Calculated properties

At the HSE06 level, beryllium titanate (BeTiO₃) (R-3c) shows a computed VBM–CBM gap of 4.06 eV.
According to r2SCAN, the (321) face of Be₃Li₄B₃ (Im-3m) has an E_vac − EF of 2.95 eV.
According to r2SCAN, the (1-22) surface of Ta6O (P-1) has a surface formation energy of 2.50 J/m^2.
According to r2SCAN+U, YFeO3 (R3c) has a G of 73 GPa and a modulus of elasticity of 188 GPa.
At the r2SCAN+rVV10 level, Ga₄NiSr₁₆Si₂₇ (P-6m2) (wavelength: 633, thickness: 10) shows a b* color value (+ yellow, − blue) of 6, a C*ab of 6, an integrated solar absorptance A_sol of an optically flat surface of 47 %, a daylight transmittance at a film thickness of 10 nm of 44 %, a width of the hyperbolic energy window of 0.00 eV and a variation of reflectance R with polarisation at 633 nm of 10 points.
At the r2SCAN+U level, Ni₂ZnO₄ (I4₁/amd) shows a bulk modulus of 182 GPa.
At the a learned potential, at 300 K with vibrations, on a structure that the potential relaxed and DFT didn't level, La₈CN₆ (Fm-3m) shows a volume at 300 K from a machine-learned potential including vibrational effects of 19.98 Å³/atom.
At the r2SCAN+rVV10 level, Zn₃Ta (Pm-3m) shows an E_form of -0.11 eV per atom.
At the r2SCAN level, YTcRu (Ima2) shows an electrical resistivity at 300 K of 55.3 μΩ cm.
According to HSE06, MoNb₂Zr₂N₆ (Cmcm) has a computed smallest valence-to-conduction band separation at the same k-point of 0.46 eV.
According to HSE06, AlGaF₆ (R32) has a computed smallest valence-to-conduction band separation at the same k-point of 8.67 eV and a computed band gap with SOC of 8.66 eV.
According to Boltzmann equation in r2SCAN+U, with Ba's mass set to 300, MnLu₂BaO₅ (Pnma) (temperature: 300, mass of: Ba, mass: 300.0) (remark: without scattering by spins) has an average lattice thermal conductivity at 300 K (BTE, r2SCAN+U) with the atomic mass of one element changed of 2.82 W/mK, a κL along the highest-κL direction with one element's mass modified (BTE, r²SCAN+U, 300 K) of 3.19 W/mK, a smallest principal value of the lattice thermal conductivity tensor at 300 K from the Boltzmann transport equation with r²SCAN+U and a modified mass for one element of 2.62 W/mK, a r²SCAN+U Boltzmann-transport phonon thermal conductivity anisotropy factor (maximum/minimum) at 300 K with one element's atomic mass altered of 1.22, a r2SCAN+U BTE mean phonon thermal conductivity κph at 300 K with no isotope disorder and the mass of one element substituted of 2.83 W/mK and a κ_lat(300 K) along the a axis from the BTE with r2SCAN+U force constants and mass substitution on one element of 2.64 W/mK.
At the the tool for HSE06 with many-body dispersion level, Tl2CaS2 (R-3m) (scheme: MBD-FI, parts: layers) shows a HSE06 interlayer binding energy without van der Waals correction of 1.4 meV/Å^2.
According to r2SCAN, the (11-2) face of Be₄Ac₃SmO₁₀ (P1) has a surface formation energy of 1.27 J/m^2.
At the r2SCAN level, BaThIr4Ge4 (P4/mmm) shows an E_form of -0.72 eV per atom.
According to HSE06, Bi₃ScBa₃ (C2/m) has a computed smallest valence-to-conduction band separation at the same k-point of 1.38 eV.
As measured, MoO2Cl2 (phase not stated) has a density of 3.31 g/cm³ (290 K). At the r2SCAN level, molybdenum dichloride dioxide (MoO₂Cl₂) (C2/m) shows a density of 2.99 g/cc, a signed distance to the hull of all other phases (positive above) of -36 meV atom⁻¹ and an energy of cohesion of 4.41 eV per atom.
At the r2SCAN level, Ba3Zn2Ga4 (P-62m) shows a magnetic moment per atom of 0.03 Bohr magnetons per atom.
At the r2SCAN level, dimanganese nitride (Mn₂N) (P4₂/mnm) shows a computed VBM–CBM gap of 0.00 eV.
According to r2SCAN+U, Mo₂Tm₂O₇ (I4₁/a) has a G of 97 GPa and a modulus of elasticity of 250 GPa.
According to r2SCAN, FeCo3Ni2 (Cmmm) has a maximum local moment m_max of 3.00 Bohr magnetons, a saturation magnetic polarisation Js of 1.73 T, a magnitude of the spin polarization at the Fermi level of 70 % and an energy of the lowest non-ferromagnetic order relative to the ferromagnetic state of 95 meV per magnetic atom.
According to r2SCAN+rVV10, Nd₂Xe₅F₄₆As₆ (C2/m) has an E_form of -2.22 eV per atom.
At the Meep, on r2SCAN+rVV10 level, In₂RhRu (Fm-3m) shows a dense-line contrast of the mask of 99.0 % and a mask's best-focus shift between two pitches of 6.9 nm.
At the r2SCAN level, B2 RuTi (Pm-3m) shows a bulk modulus of 230 GPa.